Calculated properties

With r2SCAN, we obtain for orthorhombic Sr5Sn2P6 (Pbam) a G of 28 GPa and a Young's modulus of 71 GPa. With r2SCAN, we obtain for rhombohedral InGaTe2 (R3m) a G of 11 GPa and a Young's modulus of 27 GPa. With r2SCAN+rVV10, we obtain for triclinic uranyl sulfate (P-1) a G of 19 GPa and a Young's modulus of 47 GPa. Calculations on orthorhombic IrSiAs (Pmn2_1) with r2SCAN yield a G of 120 GPa and a Young's modulus of 295 GPa. Calculations on monoclinic AlReO4 (P2/c) with r2SCAN yield a G of 153 GPa and a Young's modulus of 384 GPa. With r2SCAN, we obtain for OI-TiO2 (Pbca) a G of 120 GPa and a Young's modulus of 311 GPa. In experiments on TiO2 (P42/mnm), the Young's modulus is 273 GPa (density 4200 kg/m3, read from graph). In experiments on TiO2 (rutile, P42/mnm), the shear modulus is 112.4 GPa (298 K, isotropic average). Calculations on orthorhombic Cs2MgZn2Te4 (Ibam) with r2SCAN yield a G of 11 GPa and a Young's modulus of 27 GPa. With r2SCAN+U, we obtain for orthorhombic Rh2Mo3O12 (Pbcn) a G of 30 GPa and a Young's modulus of 73 GPa. Calculations on orthorhombic ScAl4P5 (Cmc2_1) with r2SCAN yield a G of 35 GPa and a Young's modulus of 91 GPa. With r2SCAN, we obtain for monoclinic samarium oxycarbonate (C2/c) a G of 61 GPa and a Young's modulus of 159 GPa. With r2SCAN, we obtain for sulvanite Cu3NbTe4 (P-43m) a G of 23 GPa and a Young's modulus of 57 GPa. Calculations on tetragonal PaB2C (I4_1/amd) with r2SCAN yield a G of 132 GPa and a Young's modulus of 329 GPa.